DFT results

When La3Mg3Pt2Au (P-62m) is calculated with r²SCAN, the average Bader charge of La is 1.37 e, the average Bader charge of Mg is 1.33 e, the average Bader charge of Pt is -2.46 e and the average Bader charge of Au is -3.18 e.
When Ba2GdCu5S6 (C2/m) is calculated with r²SCAN, the average Bader charge of Ba is 1.47 e, the average Bader charge of Gd is 1.88 e, the average Bader charge of Cu is 0.41 e and the average Bader charge of S is -1.15 e.
When TiNiCuZn (F-43m) is calculated with r²SCAN, the average Bader charge of Ti is 1.40 e, the average Bader charge of Ni is -0.79 e, the average Bader charge of Cu is -0.56 e and the average Bader charge of Zn is -0.05 e.
We ran r²SCAN on MgGa (C2/m) and found that its average Bader charge of Mg is 1.51 e and its average Bader charge of Ga is -1.51 e.
We ran r²SCAN+rVV10 on YAg3Cl6 (R-3) and found that its average Bader charge of Ag is 0.63 e, its average Bader charge of Y is 2.17 e and its average Bader charge of Cl is -0.68 e.
When BaPt4Sn2 (I4/mcm) is calculated with r²SCAN, the average Bader charge of Ba is 1.31 e, the average Bader charge of Pt is -0.74 e and the average Bader charge of Sn is 0.83 e.
When HfPN3 (C2/c) is calculated with r²SCAN, the average Bader charge of Hf is 2.53 e, the average Bader charge of P is 3.58 e and the average Bader charge of N is -2.04 e.
We ran r²SCAN on La2In3 (P4/mbm) and found that its average Bader charge of La is 1.31 e and its average Bader charge of In is -0.87 e.